| crystal | space group | case | functional | remark | E_form [eV] |
|---|---|---|---|---|---|
| trigonal YRhZn | P31m | neutral Zn_Y center, 27-atom supercell, elemental reference states | HSE | doubtful: it includes the strain energy of another functional's geometry | 1.82 |
| Sc2Ni5Cu5 | Pmmm | neutral Ni vacancy (next to 5 Cu and 3 Ni), 24-atom cell, from the pure elements | r²SCAN | - | 1.33 |
| orthorhombic PtPd4Cu3 | Pmma | neutral V_Cu center (site 1 of 3), 32-atom supercell, elemental reference states | HSE | doubtful: it includes the strain energy of another functional's geometry | 1.72 |
| rhombohedral Mg2Ga | R32 | neutral V_Mg center (next to 4 Ga and 8 Mg), 24-atom cell, Ga-rich growth conditions | r²SCAN | - | 0.63 |
| trigonal ZrPtSe2Te2 | P-3m1 | neutral V_Pt center, 24-atom supercell, elemental reference states | r²SCAN-L | doubtful: it includes the strain energy of another functional's geometry | 2.55 |
| tetragonal Ca2MnPd7P3 | I-4m2 | neutral V_Pd center (site 1 of 4), 26-atom supercell, elemental reference states | MACE-MPA-0 (machine-learned potential) | - | 1.61 |
| VCrMnGe | F-43m | neutral V-on-Ge antisite, 32-atom cell, from the pure elements | GGA-PBEsol | doubtful | -0.15 |
| Y5SbBi4 | Immm | neutral Bi vacancy (site 2 of 2), 30-atom cell, from the pure elements | r²SCAN+SOC | doubtful: it includes the strain energy of another functional's geometry | 3.25 |